- Ru2ZnSn [P63/mmc], (11-20) surface: DFT (r2SCAN) adsorption energy of whole H2O in r2SCAN -0.49 eV
- wurtzite-derived BeN<sub>2</sub>Si: DFT (r2SCAN) electron effective mass 0.48 m_e